Calculated properties

When Zn on Al's site at the intrinsic stacking fault on (111) in AlAs in F-43m (charge -1) is calculated with PBEsol on r2SCAN geometries (remark: not checked against measurements), the dopant segregation energy at the site closest to the fault plane, taken from the side of the polar fault with the lower dopant energy, negative values meaning segregation is favored is 0.035 eV and the dopant segregation energy at the most favorable site near the fault, taken from the side of the polar fault with the lower dopant energy, negative values meaning segregation is favored is 0.004 eV.

We ran PBEsol on r2SCAN geometries on Tl_B at the ISF on the (111) plane in cubic BN in F-43m (charge 0) (remark: not checked against measurements) and found that its ΔE_seg (site adjacent to the fault plane, nearest position, negative = segregation favored) is -0.514 eV.

When Pb on Ag's site at the intrinsic stacking fault on (111) in Ag in Fm-3m is calculated with RPBE on rescaled r2SCAN geometries (VASP) (remark: not checked against measurements), the ΔE_seg (site adjacent to the fault plane, nearest position, negative = segregation favored) is -0.021 eV.

When Ge replacing Cu at the coherent twin interface with (111) twin plane in cubic Cu in Fm-3m is calculated with DFT (r2SCAN) (remark: not checked against measurements), the ΔE_seg (site adjacent to the fault plane, nearest position, negative = segregation favored) is -0.066 eV.

When Ga_Ge at the ISF on the (111) plane in cubic Ge in Fd-3m (charge 0, with its carrier, as in a heavily doped crystal) is calculated with r2SCAN (VASP) (remark: not checked against measurements), the ΔE_seg (site adjacent to the fault plane, nearest position, negative = segregation favored) is -0.035 eV.

We ran PBEsol on r2SCAN geometries on Hf_Pt at the ISF on the (111) plane in cubic Pt in Fm-3m (remark: not checked against measurements) and found that its ΔE_seg (site adjacent to the fault plane, nearest position, negative = segregation favored) is -0.135 eV and its minimum segregation energy among sites near the fault, negative if attractive is -0.127 eV.

We ran PBEsol on r2SCAN geometries on Si on Sb's site at the coherent twin boundary on (111) in GaSb in F-43m (a rotation twin, charge -1) (remark: not checked against measurements) and found that its dopant segregation energy at the site closest to the fault plane, taken from the side of the polar fault with the lower dopant energy, negative values meaning segregation is favored is 0.039 eV and its dopant segregation energy at the most favorable site near the fault, taken from the side of the polar fault with the lower dopant energy, negative values meaning segregation is favored is -0.001 eV.

When Ta-site Sb at the energy barrier top for 1/2[1-11] shear on (110) in cubic Ta in Im-3m is calculated with DFT (r2SCAN) (remark: not checked against measurements), the ΔE_seg (site adjacent to the fault plane, nearest position, negative = segregation favored) is -0.178 eV and the change in fault energy per 1% of sites, estimated for a dilute random solid solution is 4.0 mJ/m².

When Ni/Si-terminated NiSi(111) with one Ni atom 0.5 Å below the surface replaced by Cl (axes b < a < c, Cl relaxes off the site) is calculated with BEEF-vdW on rescaled rev-vdW-DF2 geometries (remark: the same calculation in rev-vdW-DF2 missed its lab check on pure metals; metastable, as the impurity lies lower away from the site; reference state: metastable, as a structure with a displaced host atom lies over 1 eV lower), the segregation energy E_seg with respect to the same type of site at a depth of 4.0 Å (negative if this site is favoured) is -4.51 eV.

When Cd_In at the ISF on the (111) plane in cubic InSb in F-43m (charge -1) is calculated with r2SCAN (VASP) (remark: not checked against measurements; uncertain by about 0.005 eV from the potential step across the fault), the dopant segregation energy at the site closest to the fault plane, taken from the side of the polar fault with the lower dopant energy, negative values meaning segregation is favored is 0.012 eV and the dopant segregation energy at the most favorable site near the fault, taken from the side of the polar fault with the lower dopant energy, negative values meaning segregation is favored is -0.001 eV.

When substitutional Pt on the Ru site at the [001](110) unstable stacking fault in cubic RuAl in Pm-3m is calculated with RPBE on r2SCAN geometries (remark: not checked against measurements; the reference site may not be converged; the straight path's top, though a path that relaxes sideways is lower), the ΔE_seg (site adjacent to the fault plane, nearest position, negative = segregation favored) is 0.201 eV and the minimum segregation energy among sites near the fault, negative if attractive is -0.016 eV.

We ran PBEsol on r2SCAN geometries on N_i at the I2 fault lying in the (0001) plane in hexagonal Ru in P6_3/mmc (remark: not checked against measurements) and found that its E_seg at the most favorable fault site, negative for attraction to the fault is -1.744 eV.

When Al on C's site at the coherent twin boundary on (111) in C in Fd-3m (charge -1) is calculated with DFT (r2SCAN) (remark: not checked against measurements), the ΔE_seg (site adjacent to the fault plane, nearest position, negative = segregation favored) is -0.260 eV and the minimum segregation energy among sites near the fault, negative if attractive is -0.337 eV.

When Sn replacing Ga at the I_2 fault, (0001) plane, in hexagonal GaN in P6_3mc (charge +1) is calculated with PBEsol on r2SCAN geometries (remark: not checked against measurements), the dopant segregation energy at the site closest to the fault plane, taken from the side of the polar fault with the lower dopant energy, negative values meaning segregation is favored is 0.113 eV and the dopant segregation energy at the most favorable site near the fault, taken from the side of the polar fault with the lower dopant energy, negative values meaning segregation is favored is 0.006 eV.

When Ti in place of one Co atom 0.7 Å below the Si-terminated CoSi2(111) surface is calculated with r2SCAN+rVV10 on rescaled rev-vdW-DF2 geometries (remark: the same calculation in rev-vdW-DF2 missed its lab check on pure metals; the thin clean slab is slightly more stable with its upper planes slid; reference state: metastable, as the impurity lies lower away from the site), the segregation energy E_seg with respect to the same type of site at a depth of 3.8 Å (negative if this site is favoured) is -0.65 eV.

When S substituting for As at the (110) antiphase boundary in cubic InAs in F-43m (after sliding sideways from the ideal structure, charge +1) is calculated with PBEsol on r2SCAN geometries (remark: not checked against measurements; the reference site may not be converged), the ΔE_seg (site adjacent to the fault plane, nearest position, negative = segregation favored) is 0.463 eV and the minimum segregation energy among sites near the fault, negative if attractive is -0.067 eV.